DFT results

Nb5B6 in Cmmm
functional: RPBE//rev-vdW-DF2
remark: not checked against measurements
E_form: -0.79 eV per atom

bare Ru(0001) surface, reaction Ru(tmm)(CO)3 → C7H5O3Ru* + H* (by C-H scission; Ru(tmm)(CO)3 = tricarbonyl(trimethylenemethane)ruthenium) at a full inhibitor layer of butanethiol (bound by BuSH → C4H9S* + ½ H2; 5.7 per nm²), less one molecule per cell,, A = 1.57 nm² per cell
functional: optB88-vdW//r²SCAN+rVV10
remark: not checked against measurements; an unconfirmed saddle
apparent activation energy relative to the separated reactants: 0.63 eV
activation barrier relative to the adsorbed state: 1.33 eV
ΔE_TS, inhibited minus uninhibited surface, each at its best site: 3.36 eV

reduced-density amorphous InGaZnO4 (ρ = 4.75 g cm⁻³), Zn atom (bonded to 4 O at 1.89 to 2.05 Å), quenched sample no. 1, free of defects
functional: LAK on r²SCAN geometries
remark: such values missed their lab check; a learned potential made the glass
C_Q(⁶⁷Zn): 24.5 MHz

Si in Fd-3m, Lomer edge dislocation, Burgers vector 1/2⟨110⟩, line along ⟨110⟩, glide plane (001), core structure: 5/7 ring, dipole array with cores 19 Å apart
functional: HSE06 on r²SCAN geometries
remark: this method missed its lab check; the crystal between the cell's cores is strongly sheared
highest occupied level relative to the bulk VBM (bulk band gap 1.15 eV): 0.23 eV
lowest unoccupied level relative to the bulk VBM (bulk band gap 1.15 eV): 0.93 eV

β-Si3N4 in P63/m, N on Si's site, charge -1, C1 symmetry, atom: the defect's N, with 2 N as neighbours
functional: r2SCAN meta-GGA
remark: the defect has a further local mode, which wasn't calculated
maximum eigenvalue of the atom's 3×3 on-site Hessian block (all other atoms frozen): 39.6 eV/Å²
intermediate principal value of the onsite force-constant tensor Φ_ii (all other atoms clamped): 31.4 eV/Å²
minimum principal value of the onsite force-constant tensor Φ_ii (all other atoms clamped): 11.2 eV/Å²

zinc-blende Si0.5Ge0.5 in F-43m, No. 216, Cd_Si, ordered alloy, total magnetic moment 2 μB for q = 0 and 1 μB for q = -1
functional: DD-r²SCAN
remark: the spin is unsure
total mass-weighted distortion ΔQ (0/-1): 1.68 amu^½ Å
largest single-atom relaxation between charge states 0 and -1: 0.07 Å

host Ga-O bond close to the interface of an amorphous HfO2 film on amorphous InGaZnO4, 1.4 Å into the amorphous InGaZnO4 from interface 2, total charge 0, reaction: among the atoms of Ga-O + H2, a step that breaks Ga-O and H-H and forms Ga-O, In-H, Zn-O and O-H
functional: HSE06 hybrid DFT
remark: one path at one site in one model; a more direct path may be much lower; not checked against measurements
forward activation energy: 0.90 eV
activation energy of the reverse reaction: 1.08 eV

Ti in place of one Si atom 0.6 Å below the Si-terminated hexagonal MoSi2(10-11) surface
functional: BEEF-vdW on rescaled rev-vdW-DF2 geometries
remark: the same calculation in rev-vdW-DF2 missed its lab check on pure metals
reaction energy ΔE for host + Ti(s) → Ti-substituted host + Si(s): -0.01 eV
seg. energy (ref. like site at depth 4.5 Å, negative favors this site): -0.58 eV

Ta in Im-3m, under a constant hydrostatic tension of 2 GPa, in shear on (112) along [-1-11], other stresses relaxed, stress and strain counted from the hydrostatic state
functional: r2SCAN meta-GGA
remark: not checked against measurements; approximate; only a few wavevectors were tested
σ_true at first loss of stability (by phonon softening): 5.79 GPa
engineering shear strain at which the crystal first becomes unstable: 15.9 %

WRh3 in P63/mmc, r2SCAN structure
functional: PBEsol + Boltzmann transport with a constant mean free path
remark: the same calculation in r2SCAN missed its lab check
ordinary low-field Hall coefficient R_H for B ∥ a at 295 K (negative for electrons): 0.489 ×10⁻¹⁰ m³/C
weak-field ordinary Hall constant at 295 K for a c-axis field (positive if hole-like): 2.22 ×10⁻¹⁰ m³/C
direction-averaged initial slope dρ_H/dB of the ordinary Hall resistivity at 295 K (negative if electron-like): 1.07 ×10⁻¹⁰ m³/C

C in Fd-3m, No. 227, Bi_C, q = +1, defect density 1×10²⁰ cm⁻³, without phonon-carrier scattering
functional: HSE06 (partly with r²SCAN force constants) + T-matrix and Boltzmann transport
remark: the same calculation in r2SCAN missed its lab check on dopants that give free carriers; from a small supercell, whose images affect the defect strongly
lattice thermal conductivity (LTC) at T = 200 K: 472 W/mK
lattice thermal conductivity (LTC) at T = 400 K: 443 W/mK
lattice thermal conductivity (LTC) at T = 600 K: 418 W/mK

dissociation step *CH3N(C)CH2 → *CH3NC + *CH2 on the (111) facet of Cu
functional: r²SCAN+rVV10//rev-vdW-DF2
remark: not checked against measurements
ΔE_rxn (species adsorbed separately): -0.20 eV